First-principles data

Compound	Space group	Case	Theory	Calculated energy band gap [eV]
rhombohedral BaCoSe₂O₈	R-3	parallel spin configuration	HSE06 hybrid DFT	3.88